First-principles data

cuprous mercuric iodide (P-42m), Br-on-I substitution, 1-in-16 replacement by HSE06 -> computed highest occupied to lowest unoccupied eigenvalue gap 1.426 eV
(100) Al5P4Sb surface (I-4), d_slab = 4.4 Å by SCAN+rVV10 -> electron affinity χ 4.98 eV
LiH2SeI (Pmma), neutral vacancy on the H sublattice, 40-atom host supercell by HSE06 -> computed max. energy gap near EF 2.436 eV, computed highest occupied to lowest unoccupied eigenvalue gap 1.450 eV, net spin magnetization integrated over the cell 1 Bohr magnetons, largest atomic spin magnetic moment 0.216 Bohr magnetons
CuTbSi (P63/mmc), neutral Si on the Cu site, 24-atom cell, μi = μi(pure element) by r²SCAN (remark: doubtful: it includes the strain energy of another functional's geometry) -> ΔEf -0.07 eV
Ba5Au2Ga (I4/mcm), neutral Ba vacancy (8-fold site), 32-atom cell by HSEsol -> mean density of states in a window of roughly ±0.4 eV centred on EF 0.802 states/eV per atom
(110) NaCl-type strontium monosulfide surface, d_slab = 10.6 Å by HSE06 -> mean nearest-neighbor separation 2.931 Å, distance between the top and bottom atomic planes of the slab 8.444 Å, minimum atomic pair distance r_min 2.886 Å
SrCaPtAu (F-43m) by PET-OMAD-S (machine-learned potential) (remark: without LO-TO splitting) -> top zone-centre optical mode 178 cm-1
ZnNi2Mn (I4/mmm) by HSE06 (remark: doubtful: the cells may be in different spin or electronic states, so their differences needn't come from the stated change) -> mean density of states in a window of roughly ±0.2 eV centred on EF 0.277 states/eV per atom, spin polarization near the Fermi level -9.89 %
Al3GaIn2P6 (P3m1), neutral vacancy on the In sublattice (site 2 of 2), 36-atom host supercell by revTPSS (remark: doubtful) -> net spin magnetization integrated over the cell 1 Bohr magnetons
Mo3Ge2Si4 (I4/mmm), (110) surface, 9.1 Å film by BEEF-vdW (remark: doubtful: it includes the strain energy of another functional's geometry) -> surface energy σ 2.10 J/m2
TiV4Pt5 (P4/mmm) by r²SCAN+SOC -> mean density of states in a window of roughly ±0.2 eV centred on EF 0.701 states/eV per atom
AlIn2Sr2 (C2/m) by r²SCAN -> mean density of states in a window of roughly ±0.4 eV centred on EF 0.446 states/eV per atom
(010) AuSrBa4 surface (P21/m), d_slab = 4.2 Å by PBEsol -> electron work function 2.30 eV
(10-10) KCs2I3 surface (P-3m1), d_slab = 13.6 Å by PBEsol -> surface energy σ 0.20 J/m2
FrTl3I4 (Cmmm), neutral Tl vacancy (site 1 of 2), 32-atom cell by BEEF-vdW -> computed max. energy gap near EF 2.592 eV, computed highest occupied to lowest unoccupied eigenvalue gap 0.000 eV
SnVHf2Se8 (P2/m), atomically thin sheet, 2-layer slab by PBEsol+DMFT (remark: not the ground state) -> highest long-lived on-site d-electron moment in the paramagnetic (PM) phase 1.072 Bohr magnetons, maximum equal-time d-shell moment 1.968 Bohr magnetons, effective mass enhancement 2.124